First-principles data

With LDA, we obtain for monoclinic MgY2Te4(010) [#12] (thickness t = 8.5 Å) an electron affinity χ of 4.12 eV.

With PBEsol, we obtain for Sc substituting for U (site 1 of 4) in U4B3C5 [Pmm2] (12.5% Sc) a density of states within about 0.4 eV of the Fermi energy of 1.011 states/eV per atom.

Calculations on orthorhombic Bi4S3Se3(010) [#26] (thickness t = 11.5 Å) with BEEF-vdW yield an electron affinity χ of 4.27 eV.

With PBEsol, we obtain for Ta substituting for Mg (3-fold site) in Mg3BN3 [P63/mmc] (1 in 24) (remark: doubtful: the moment doesn't fit the electron count, so bands are partly filled on this k-mesh) a total spin magnetic moment of the cell of 1.25 Bohr magnetons and a max. atomic spin moment ms of 0.404 Bohr magnetons.

With r²SCAN+rVV10, we obtain for monoclinic Fe4Pt3Pd2(001) [#12] (thickness t = 23.0 Å) a density of states within about 0.2 eV of the Fermi energy of 0.665 states/eV per atom, a degree of spin polarisation around EF of -60.37 % and a max. atomic spin moment ms of 3.480 Bohr magnetons.

Calculations on tetragonal ZrTiPdIn(110) [#99] (thickness t = 8.5 Å) with MGGAC yield a work function Φ of 4.11 eV.

Measurements on Ga0.25Al0.75As (alloy, F-43m) find a band gap of 2.0 eV (300 K, indirect, Schottky barrier photoresponse). Calculations on trigonal GaAl3As4 [#156] with WC yield a theoretical largest gap near EF of 1.048 eV and a theoretical energy gap between occupied and unoccupied states of 1.048 eV.

With HSE06, we obtain for orthorhombic Ca2Zn3 [#71] an E_form of -0.24 eV per atom.